Simulation summary

formula & symmetry & case & theory & result \\
\hline
enargite-type Cu3SbS4 & - & Ru_Sb, sublattice concentration 1/4 & DFT-r2SCAN & a-axis lattice constant 7.480 Å; lattice constant b 6.487 Å; unit cell dimension c 6.229 Å; average bond length at the dopant site (4 nearest neighbors) 2.238 Å; volume change per atom -2.363 % \\
vanadium aluminum fluoride (V2AlF9) & P-3m1 & Mn_V, sublattice concentration 1/6 & DFT-r2SCAN & a-axis lattice constant 5.347 Å; unit cell dimension c 6.557 Å; average bond length at the dopant site (6 nearest neighbors) 2.029 Å; volume change per atom 0.426 % \\